Computed values

AM05 run on ScBiSe (#129), neutral Hᵢ, 24-atom supercell finished: electronic density of states near the Fermi level (within about 0.4 eV) = 0.520 states/eV per atom
DFT (LDA) run on MgIrP (P31m) finished: electronic density of states near the Fermi level (within about 0.4 eV) = 0.276 states/eV per atom
DFT-PBEsol run on Heusler FeCo₂Ge, Pt_Co, 1/16 substitution finished: electronic density of states near the Fermi level (within about 0.4 eV) = 1.129 states/eV per atom, net magnetic moment of the simulation cell (spin only) = 42.39 μB, largest on-site spin moment = 2.793 μB
DFT (r2SCAN) run on Zr₄Bi₂Sb (#122), Cd_Sb, 1/4 substitution finished: electronic density of states near the Fermi level (within about 0.4 eV) = 0.693 states/eV per atom
DFT (r2SCAN) run on Ba₂AuAg₃Sn₄ (#115), In_Au, 1/4 substitution finished: electronic density of states near the Fermi level (within about 0.4 eV) = 0.434 states/eV per atom
DFT-PBEsol run on TiMnGaC (#187) finished: electronic density of states near the Fermi level (within about 0.4 eV) = 0.602 states/eV per atom, spin polarization near the Fermi level = -19.54 %, largest on-site spin moment = 1.024 μB
AM05 run on Hf₂Ta₅MoC₆ (#1) finished: electronic density of states near the Fermi level (within about 0.4 eV) = 0.293 states/eV per atom
SCAN+rVV10 run on Nb5Te4 (I4/m), Mn substituting for Nb (7-fold site), 1 in 15 finished: electronic density of states near the Fermi level (within about 0.4 eV) = 0.477 states/eV per atom, spin polarization near the Fermi level = -6.77 %, net magnetic moment of the simulation cell (spin only) = 3.382 μB, largest on-site spin moment = 4.003 μB
DFT-PBEsol run on NbRhPtZn (#119), neutral Zn_Pt, 32-atom supercell finished: electronic density of states near the Fermi level (within about 0.4 eV) = 0.484 states/eV per atom
r2SCAN+rVV10 run on MoRu₇Co₂ (#8) finished: electronic density of states near the Fermi level (within about 0.4 eV) = 1.000 states/eV per atom
BEEF-vdW run on BaTaSe₃ (#194), Sr_Ba, 1/6 substitution finished: electronic density of states near the Fermi level (within about 0.4 eV) = 0.425 states/eV per atom
DFT (LDA) run on La₄SbP₂Se (#10), neutral Pᵢ, 32-atom supercell finished: electronic density of states near the Fermi level (within about 0.4 eV) = 0.323 states/eV per atom